Relaxed structures from a DFT study of an ordered monolayer of the amine C18H39N (R-NH2 → RNH2*, R = octadecyl) on bare β-Ga2O3(010)

They can include metastable forms, forms that only their symmetry keeps from distorting, and reference structures, such as a clean host or a free molecule. Many lattices were held, and may come from another functional. Learned potentials proposed many of the starting structures, and made any amorphous part.

A slab (36 C, 24 Ga, 78 H, 2 N and 36 O atoms), relaxed in rev-vdW-DF2 with the first 20 atoms held:
176
Lattice="2.8843 11.8541 0 -5.7975 0 0 0 0 54" pbc="T T F"
O -4.342 0.069 1.014
O -4.298 3.641 1.036
O -1.664 3.983 1
O -1.263 7.878 1
O 1.372 8.219 1.036
O 1.416 11.791 1.014
Ga -4.383 1.8 1.404
Ga -0.049 4.481 1.366
Ga -2.877 7.38 1.366
Ga 1.456 10.06 1.404
Ga -1.458 0.983 2.488
Ga -2.792 4.064 2.471
Ga -0.135 7.796 2.471
Ga -1.469 10.877 2.488
O 0.099 5.854 2.574
O -3.025 6.006 2.574
O 0.068 2.008 2.723
O -2.979 2.07 2.684
O 0.053 9.79 2.684
O -2.995 9.852 2.723
O -4.319 0 4.139
O -1.506 0.015 4.102
O -1.636 4.056 4.125
O -1.303 7.79 4.081
O -4.237 3.881 4.167
Ga -0.008 4.915 4.224
Ga -2.915 6.91 4.226
O 1.323 7.968 4.152
Ga -4.487 1.908 4.284
Ga 1.564 9.956 4.287
Ga -1.461 0.997 5.631
Ga -0.108 7.857 5.586
O -3.037 2.062 5.748
Ga -2.817 4.016 5.667
O 0.129 9.839 5.696
Ga -1.433 10.86 5.709
O 0.129 1.941 5.812
O -2.963 5.917 5.774
O -0.008 5.906 5.774
O -3.069 10.021 5.805
O -1.373 7.954 7.072
O 1.352 8.021 7.139
O -4.315 3.914 7.244
O -1.514 0.183 7.311
O -1.581 3.8 7.336
Ga -2.915 6.971 7.349
O -1.355 11.831 7.317
Ga -4.439 1.888 7.42
Ga -0.103 4.96 7.389
Ga 1.614 10.051 7.445
Ga -1.405 1.792 8.297
Ga -0.076 7.799 8.421
Ga -3.116 4.219 8.726
O 0.077 9.618 8.8
Ga -1.444 10.676 8.785
O -3.032 2.26 8.914
O -2.733 5.999 8.856
O 0.083 6.049 8.884
O -3.037 9.872 8.9
O 0.218 1.995 8.982
H -4.586 0.867 10.134
H 0.85 5.09 10.098
N -4.285 4.342 10.425
H -4.791 3.448 10.503
N -1.371 11.789 10.483
H 0.933 10.144 10.717
H -2.336 0.697 10.829
H -2.155 11.387 11.015
H -1.689 3.824 11.056
C -3.047 0.033 11.348
H -3.165 5.757 11.468
C -3.549 4.738 11.643
C 0.491 10.542 11.645
H -2.812 2.737 11.877
C -2.406 3.765 11.9
H -2.926 9.14 11.87
H -0.277 9.815 11.971
H -3.333 0.536 12.292
H 0.088 2.86 12.543
H -4.231 4.773 12.516
H 2.245 11.502 12.485
C 1.572 10.65 12.72
C -3.397 9.368 12.847
H -1.025 7.916 13.143
H 1.721 8.518 13.052
C -1.645 3.967 13.208
H -1.149 4.957 13.213
H -1.129 1.879 13.356
C -0.612 2.857 13.403
H -1.656 10.297 13.743
H 1.123 10.902 13.701
H -3.863 1.923 13.934
C -2.338 9.446 13.946
H -2.352 3.968 14.062
C -1.513 8.169 14.106
H -2.191 7.322 14.332
H 0.865 6.729 14.464
H -5.063 0.836 14.645
C 0.188 2.927 14.702
C -4.564 1.816 14.785
H 0.685 3.913 14.787
H -2.829 9.683 14.91
H 0.228 9.121 14.973
C -0.455 8.28 15.206
H -2.03 0.806 15.252
C 0.365 7.007 15.414
H -0.502 2.855 15.566
H -0.316 6.168 15.656
H -3.061 5.584 15.812
H -0.337 11.554 15.948
C -2.719 0.675 16.109
C -3.764 1.791 16.085
H -3.264 2.768 16.232
H -0.951 8.551 16.159
H -3.703 7.985 16.275
C 1.413 7.147 16.52
H 2.704 11.484 16.547
C -3.562 5.879 16.755
H -4.454 1.668 16.942
H -4.243 5.044 17.011
H -1.186 4.476 17.156
H 1.517 10.382 17.259
C -1.906 0.62 17.4
C 2.021 11.357 17.411
H 0.909 7.434 17.463
H -1.401 1.594 17.558
H -1.836 6.872 17.605
C -2.515 6.034 17.859
H -1.233 10.307 17.861
C -1.69 4.77 18.099
H -2.591 0.49 18.261
H -2.369 3.933 18.353
H 0.693 3.371 18.506
H -2.418 9.219 18.599
C -1.914 10.197 18.729
C -2.957 11.313 18.7
H -5.338 0.434 18.847
H -3.019 6.327 18.801
H 0.038 5.759 18.952
C -0.644 4.923 19.204
H 0.627 9.147 19.204
C 0.175 3.654 19.444
H 2.156 11.192 19.563
H -0.509 2.816 19.678
H -3.27 2.239 19.84
H -0.572 8.081 19.949
C -1.093 10.18 20.018
H -1.149 5.216 20.145
C -0.059 9.055 20.07
H -0.581 11.154 20.139
H -3.911 4.636 20.332
H -3.341 7.978 20.546
C -4.59 3.793 20.564
C -3.765 2.525 20.79
H -1.776 10.089 20.885
H -4.442 1.687 21.045
H -1.368 1.101 21.17
H 1.257 6.936 21.324
C 1.78 7.907 21.422
C 0.758 9.041 21.362
H 0.691 4.068 21.506
H 1.281 10.011 21.477
H -2.029 3.508 21.623
C -2.705 2.672 21.883
H -1.464 6.831 21.888
C -1.887 1.398 22.097
H 0.072 8.962 22.228
H -2.535 0.557 22.396
H -2.66 5.784 22.689
C -2.16 6.766 22.742
C -3.181 7.903 22.702
H -3.197 2.961 22.83
H -2.661 8.874 22.799
H -1.124 1.529 22.88
H -3.855 7.83 23.576
H -1.56 6.787 23.665

A slab (36 C, 24 Ga, 78 H, 2 N and 36 O atoms), relaxed in rev-vdW-DF2 with the first 20 atoms held:
176
Lattice="2.8843 11.8541 0 -5.7975 0 0 0 0 54" pbc="T T F"
O -4.342 0.069 1.014
O -4.298 3.641 1.036
O -1.664 3.983 1
O -1.263 7.878 1
O 1.372 8.219 1.036
O 1.416 11.791 1.014
Ga -4.383 1.8 1.404
Ga -0.049 4.481 1.366
Ga -2.877 7.38 1.366
Ga 1.456 10.06 1.404
Ga -1.458 0.983 2.488
Ga -2.792 4.064 2.471
Ga -0.135 7.796 2.471
Ga -1.469 10.877 2.488
O 0.099 5.854 2.574
O -3.025 6.006 2.574
O 0.068 2.008 2.723
O -2.979 2.07 2.684
O 0.053 9.79 2.684
O -2.995 9.852 2.723
O -1.484 0.015 4.13
O -1.665 4.097 4.11
O -1.329 7.79 4.1
O 1.276 7.97 4.143
O -1.413 11.842 4.123
O -4.288 3.887 4.199
Ga -0.04 4.945 4.236
Ga -2.955 6.925 4.219
Ga 1.537 9.958 4.221
Ga -4.469 1.906 4.316
O -3.018 2.058 5.646
Ga -0.17 7.838 5.622
Ga -1.492 1.036 5.687
Ga -2.841 4.003 5.669
O 0.095 9.799 5.708
O -3.029 9.886 5.698
Ga -1.463 10.904 5.692
O -0.025 5.936 5.802
O -3.003 5.953 5.77
O 0.197 1.742 5.89
O -1.576 3.914 7.16
O 1.216 7.981 7.204
Ga 1.549 9.965 7.17
O 1.22 11.832 7.227
O -4.315 3.788 7.278
O -1.478 8.076 7.272
Ga -0.013 4.885 7.38
Ga -2.988 6.903 7.383
O -1.468 11.543 7.446
Ga -4.674 1.775 7.635
Ga -1.707 9.944 8.434
Ga -2.803 4.026 8.613
Ga -0.069 7.636 8.614
Ga -1.69 0.946 8.824
O -3.148 2.09 8.788
O -3.092 5.866 8.832
O -0.128 5.884 8.933
O 2.361 9.83 8.851
O -0.111 1.798 9.04
O -0.332 9.26 9.425
H 0.575 10.648 10.016
H -0.917 3.236 10.129
H -1.095 4.899 10.144
N -1.605 4.002 10.289
N 0.802 11.599 10.407
H -3.911 0.74 10.793
H 1.695 11.46 10.895
H -4.089 4.937 11.013
H -1.326 10.144 11.27
C -3.16 0.162 11.362
C -2.271 3.918 11.606
H -2.842 6 11.64
H -2.749 2.928 11.671
C -3.314 5.014 11.799
C -0.916 10.811 12.045
H -2.714 0.847 12.104
H -1.519 3.979 12.414
H -3.314 9.507 12.471
H -5.589 0.062 12.615
H 0.571 3.296 12.574
H -0.137 10.215 12.554
C -2.027 11.146 13.041
C -3.979 4.961 13.178
H 1.079 5.782 13.235
C -2.821 9.883 13.391
C -4.689 3.636 13.483
H -3.95 2.843 13.707
H -2.109 9.087 13.686
H 0.66 8.446 13.794
H -1.165 2.141 13.977
H -3.233 5.171 13.971
H -1.604 11.599 13.959
H 1.24 10.873 14.237
H -0.587 4.574 14.439
C 1.935 10.049 14.494
C 0.122 3.747 14.646
C 1.142 8.765 14.74
C -0.669 2.467 14.914
H 1.844 7.95 15.005
H -1.213 7.314 15.096
H 0.026 1.649 15.186
H -3.047 1.065 15.32
H 2.434 10.36 15.433
H 0.666 4.045 15.564
H -0.614 9.718 15.577
H -2.403 3.461 15.744
C 0.079 8.891 15.83
C -1.722 2.629 16.011
C -0.72 7.605 16.047
C -2.542 1.364 16.261
H -0.025 6.778 16.291
H -3.082 6.16 16.419
H -1.863 0.528 16.517
H -2.029 11.814 16.674
H 0.563 9.185 16.783
H -2.464 8.558 16.91
H -1.225 2.936 16.952
H -4.267 2.36 17.113
C -1.774 7.724 17.148
C -3.586 1.524 17.365
C -2.58 6.444 17.366
C -4.406 0.257 17.614
H -1.889 5.61 17.603
H 0.86 5.007 17.752
H -0.839 11.275 17.864
H 1.907 10.704 18.028
H -1.277 8.007 18.097
H 1.485 7.405 18.239
H -3.079 1.821 18.305
H -0.333 1.247 18.473
C -3.625 6.569 18.474
C -5.447 0.411 18.722
C -4.435 5.293 18.698
H -3.747 4.458 18.939
C 2.418 10.997 18.967
H -1.008 3.865 19.096
H -2.696 10.16 19.211
H -3.12 6.852 19.42
H 0.042 9.597 19.372
H -0.37 6.261 19.562
H -4.938 0.707 19.661
H -2.188 0.127 19.84
C 0.316 5.426 19.805
C -0.497 4.152 20.037
C 1.379 11.142 20.079
H 0.19 3.316 20.274
C 0.561 9.872 20.312
H -2.854 2.724 20.458
H 1.245 9.03 20.535
H 0.818 5.713 20.749
H -1.79 8.449 20.714
H -2.218 5.129 20.91
H 1.889 11.429 21.021
C -1.534 4.293 21.152
H -1.151 10.845 21.207
C -2.349 3.024 21.398
C -0.468 10.004 21.434
H -1.667 2.19 21.654
C -1.287 8.733 21.66
H -4.74 1.593 21.83
H -0.605 7.894 21.903
H -1.02 4.583 22.09
H -3.665 7.288 22.058
H -4.082 4.005 22.239
H 0.049 10.278 22.375
C -3.397 3.178 22.502
H -3.021 9.701 22.514
C -4.2 1.9 22.742
C -2.337 8.868 22.764
H -3.543 1.063 23.029
C -3.141 7.587 22.982
H -2.483 6.751 23.272
H -2.897 3.484 23.439
H -4.945 2.033 23.543
H -1.836 9.157 23.707
H -3.899 7.708 23.771

A slab (18 C, 24 Ga, 39 H, 1 N and 36 O atoms), relaxed in rev-vdW-DF2 with the first 20 atoms held:
118
Lattice="2.8843 11.8541 0 -5.7975 0 0 0 0 54" pbc="T T F"
O -4.342 0.069 1.014
O -4.298 3.641 1.036
O -1.664 3.983 1
O -1.263 7.878 1
O 1.372 8.219 1.036
O 1.416 11.791 1.014
Ga -4.383 1.8 1.404
Ga -0.049 4.481 1.366
Ga -2.877 7.38 1.366
Ga 1.456 10.06 1.404
Ga -1.458 0.983 2.488
Ga -2.792 4.064 2.471
Ga -0.135 7.796 2.471
Ga -1.469 10.877 2.488
O 0.099 5.854 2.574
O -3.025 6.006 2.574
O 0.068 2.008 2.723
O -2.979 2.07 2.684
O 0.053 9.79 2.684
O -2.995 9.852 2.723
O -1.493 0.012 4.132
O -1.643 4.085 4.093
O -1.318 7.799 4.11
O -1.409 11.83 4.127
O -4.268 3.89 4.164
Ga -0.024 4.95 4.233
Ga -2.945 6.939 4.228
O 1.284 7.975 4.152
Ga 1.546 9.955 4.234
Ga -4.478 1.896 4.292
Ga -2.838 4.019 5.607
Ga -0.161 7.837 5.646
Ga -1.498 1.026 5.693
O -3.049 2.042 5.683
O 0.118 9.791 5.739
O -3.022 9.892 5.716
Ga -1.445 10.876 5.69
O 0.172 1.782 5.828
O -0.004 5.943 5.79
O -2.985 5.968 5.788
O -1.564 3.923 7.094
O -4.314 3.832 7.169
Ga 1.588 9.969 7.221
O -1.451 8.048 7.295
O 1.268 7.983 7.259
O 1.252 11.851 7.256
Ga -0.031 4.909 7.386
Ga -2.958 6.89 7.433
O -1.428 11.598 7.416
Ga -4.577 1.798 7.499
Ga -2.876 4.046 8.449
Ga -1.633 10.066 8.52
Ga -0.07 7.654 8.65
Ga -1.549 1.063 8.804
O -3.044 2.198 8.761
O 0.018 1.913 8.899
O -2.936 5.803 8.908
O -0.021 5.891 8.926
O -3.36 9.879 8.885
O -0.236 9.33 9.41
H 0.915 10.794 10.129
H -3.988 0.342 10.392
N 0.955 11.791 10.435
H -5.027 2.193 10.97
H -1.118 0.014 11.063
C -3.181 0.338 11.146
H -2.473 2.372 11.089
H -0.513 4.292 11.17
H -3.827 4.369 11.34
H -1.974 6.438 11.516
H 0.54 6.502 11.565
C -3.08 1.735 11.754
C -4.463 2.377 11.904
H -0.538 11.431 11.907
H -0.995 8.678 12.013
C -4.426 3.886 12.139
C -0.027 4.504 12.142
H -3.497 8.542 12.257
C -0.028 6.013 12.379
C -1.437 6.603 12.471
H -2.546 1.698 12.718
H -5.019 1.886 12.729
C -1.45 8.089 12.835
H -0.644 4.01 12.921
H -2.517 10.747 12.854
H -3.907 4.122 13.089
H -2.004 6.045 13.244
C -2.848 8.624 13.152
H 0.52 6.236 13.316
H 0.833 10.444 13.412
H -0.803 8.245 13.721
C -2.846 10.065 13.665
H -0.873 0.789 13.921
H -3.309 7.974 13.921
C 1.601 10.539 14.205
H -3.363 0.486 14.4
H -2.085 10.165 14.464
C -1.254 0.124 14.723
H -2.109 2.704 14.74
H -4.615 2.531 14.934
H 1.274 9.86 15.016
C -2.611 0.65 15.196
H -0.11 4.627 15.239
H -3.399 4.745 15.294
H -0.516 0.205 15.545
C -2.589 2.137 15.563
H 0.992 6.876 15.641
C -3.977 2.727 15.818
H -2.961 0.055 16.061
C -3.966 4.231 16.096
C 0.43 4.839 16.181
H -1.943 2.293 16.448
C 0.441 6.346 16.436
H -0.581 6.759 16.466
H -4.46 2.198 16.662
H -0.142 4.33 16.979
H -3.414 4.434 17.034
H 0.93 6.583 17.395

A slab (18 C, 24 Ga, 39 H, 1 N and 36 O atoms), relaxed in rev-vdW-DF2 with the first 20 atoms held:
118
Lattice="2.8843 11.8541 0 -5.7975 0 0 0 0 54" pbc="T T F"
O -4.342 0.069 1.014
O -4.298 3.641 1.036
O -1.664 3.983 1
O -1.263 7.878 1
O 1.372 8.219 1.036
O 1.416 11.791 1.014
Ga -4.383 1.8 1.404
Ga -0.049 4.481 1.366
Ga -2.877 7.38 1.366
Ga 1.456 10.06 1.404
Ga -1.458 0.983 2.488
Ga -2.792 4.064 2.471
Ga -0.135 7.796 2.471
Ga -1.469 10.877 2.488
O 0.099 5.854 2.574
O -3.025 6.006 2.574
O 0.068 2.008 2.723
O -2.979 2.07 2.684
O 0.053 9.79 2.684
O -2.995 9.852 2.723
O -1.492 0.012 4.131
O -1.644 4.083 4.095
O -1.318 7.801 4.109
O -1.409 11.832 4.125
O -4.268 3.889 4.166
Ga -0.025 4.949 4.234
Ga -2.946 6.939 4.226
O 1.283 7.976 4.152
Ga 1.544 9.955 4.233
Ga -4.477 1.897 4.293
Ga -2.838 4.02 5.612
Ga -0.163 7.836 5.647
Ga -1.492 1.026 5.692
O -3.046 2.039 5.689
O 0.111 9.794 5.738
O -3.031 9.895 5.72
Ga -1.453 10.881 5.689
O 0.179 1.779 5.829
O -0.007 5.941 5.791
O -2.986 5.969 5.784
O -1.565 3.92 7.097
O -4.303 3.834 7.166
Ga 1.567 9.974 7.217
O -1.627 0.007 7.259
O 1.251 7.981 7.255
O -1.462 8.054 7.29
Ga -0.027 4.899 7.385
Ga -2.971 6.896 7.424
O -1.43 11.585 7.421
Ga -4.556 1.796 7.502
Ga -2.872 4.056 8.459
Ga -1.64 10.024 8.489
Ga -0.082 7.638 8.656
Ga -1.529 1.099 8.793
O -3.034 2.213 8.789
O 0.045 1.936 8.894
O -2.941 5.816 8.9
O -0.029 5.875 8.93
O -3.371 9.855 8.878
O -0.263 9.305 9.419
H 1.363 10.832 10.086
N 1.035 11.778 10.385
H 0.027 11.706 10.567
H -0.809 2.415 11.036
H -3.37 2.039 11.179
H -2.261 4.324 11.221
H 1.019 4.199 11.276
H -3.777 6.451 11.39
H -0.075 0.133 11.483
C -1.141 0.379 11.621
H -0.467 6.36 11.778
C -1.302 1.874 11.866
H 0.524 8.639 11.949
C -2.743 2.368 12.028
C -2.79 3.896 12.099
C -4.198 4.484 12.175
C -4.192 6.008 12.316
H 1.367 11.639 12.471
C 0.224 6.592 12.612
H -1.888 8.448 12.656
H -0.722 2.134 12.768
H -3.19 1.936 12.945
C 0.244 8.1 12.876
H -0.914 10.721 12.852
H -4.73 4.038 13.04
H -2.202 4.239 12.975
H -3.502 6.289 13.136
C -1.091 8.632 13.402
H -0.194 6.083 13.506
H 1.034 8.322 13.621
C -1.065 10.117 13.771
H -3.211 10.367 13.846
H -4.945 0.807 13.908
H -1.372 8.049 14.301
H -0.189 10.32 14.418
C -2.334 10.595 14.482
H -1.535 0.549 14.64
C -5.203 0.234 14.821
H -0.259 2.801 14.809
H -2.763 2.581 15.05
H -1.614 4.843 15.235
H -4.117 4.633 15.256
C -0.731 0.764 15.371
H -2.476 10.007 15.409
H -4.389 0.44 15.542
H -3.115 6.946 15.468
C -0.72 2.268 15.664
C -2.115 2.847 15.907
C -2.143 4.367 16.085
C -3.564 4.929 16.167
H -1.006 0.207 16.288
C -3.612 6.449 16.318
H 1.148 6.819 16.358
H -0.065 2.476 16.531
H -2.572 2.363 16.791
H -4.095 4.454 17.013
H -1.575 4.65 16.993
H -3.101 6.776 17.239

A slab (18 C, 24 Ga, 39 H, 1 N and 36 O atoms), relaxed in rev-vdW-DF2 with the first 20 atoms held:
118
Lattice="2.8843 11.8541 0 -5.7975 0 0 0 0 54" pbc="T T F"
O -4.342 0.069 1.014
O -4.298 3.641 1.036
O -1.664 3.983 1
O -1.263 7.878 1
O 1.372 8.219 1.036
O 1.416 11.791 1.014
Ga -4.383 1.8 1.404
Ga -0.049 4.481 1.366
Ga -2.877 7.38 1.366
Ga 1.456 10.06 1.404
Ga -1.458 0.983 2.488
Ga -2.792 4.064 2.471
Ga -0.135 7.796 2.471
Ga -1.469 10.877 2.488
O 0.099 5.854 2.574
O -3.025 6.006 2.574
O 0.068 2.008 2.723
O -2.979 2.07 2.684
O 0.053 9.79 2.684
O -2.995 9.852 2.723
O -1.518 0.025 4.121
O -1.616 4.059 4.109
O -1.286 7.782 4.094
O -1.431 11.848 4.134
Ga -4.473 1.904 4.238
O -4.214 3.881 4.154
Ga 0.013 4.917 4.223
Ga -2.904 6.912 4.237
O 1.336 7.971 4.162
Ga 1.552 9.96 4.287
Ga -2.774 4.028 5.647
Ga -0.091 7.836 5.611
Ga -1.48 0.973 5.683
O 0.098 1.956 5.725
O -3.043 2.061 5.746
O 0.126 9.827 5.704
Ga -1.432 10.842 5.699
O -2.923 5.926 5.796
O 0.052 5.889 5.776
O -3.093 10.067 5.811
O -1.351 7.933 7.101
Ga -4.51 1.895 7.237
O -4.208 3.882 7.239
O 1.363 8.015 7.157
O -4.194 0.002 7.279
O -1.499 3.816 7.28
O -1.495 0.238 7.408
Ga 0.015 4.964 7.415
Ga -2.898 6.971 7.396
Ga 1.636 10.036 7.477
Ga -1.357 1.808 8.465
Ga -0.052 7.798 8.47
Ga -2.883 4.22 8.642
O 0.134 9.639 8.844
O -2.92 9.797 8.811
Ga -1.387 10.717 8.784
O 0.361 2.048 8.864
O -2.907 5.98 8.935
O 0.01 6.034 8.897
O -2.771 2.51 9.342
H -4.66 0.995 9.975
N -4.346 0.073 10.384
H 2.426 11.141 10.733
H -3.449 0.228 10.86
H -3.437 7.847 11.342
H 1.239 9.204 11.263
H -1.527 9.467 11.275
C -2.483 11.394 11.334
H 0.415 6.115 11.543
H -0.8 7.387 11.461
H -2.708 5.625 11.905
C 1.791 8.558 11.971
C -1.961 10.146 12.033
H -5.632 0.323 12.063
H -1.545 4.302 12.077
C -0.147 6.835 12.166
H -4.635 3.937 12.637
C -2.052 5.114 12.636
H -1.131 10.436 12.708
C -3.034 9.389 12.819
H -3.474 2.631 12.91
C 0.815 7.795 12.87
C -1.015 6.097 13.187
C -3.952 3.506 13.396
H 2.188 10.105 13.436
H -0.674 2.338 13.497
H 0.228 8.521 13.467
H -2.534 8.717 13.537
H 1.402 7.216 13.611
C -2.884 4.53 13.78
H -1.542 6.845 13.812
H -5.293 1.083 13.919
H -0.349 5.554 13.885
C -0.01 1.981 14.311
H -3.376 5.364 14.318
H -2.588 0.911 14.39
H -2.2 4.068 14.518
C -4.759 3.048 14.616
H 1.485 11.497 14.706
H 0.544 3.927 15.071
C -1.908 0.51 15.168
H -1.552 11.186 15.211
H -4.064 2.664 15.388
C -0.859 1.568 15.515
H -0.327 9.943 15.496
H -1.357 2.459 15.942
H -3.406 9.562 16.035
C -0.859 10.787 15.978
H -0.196 1.179 16.312
H -2.166 8.316 16.297
C -2.731 0.016 16.358
H -3.26 0.869 16.824
C -2.674 9.176 16.764
H 0.837 11.474 17.133
C -1.668 10.257 17.162
H -3.234 8.802 17.635
H -2.198 11.098 17.647
H -0.973 9.856 17.922
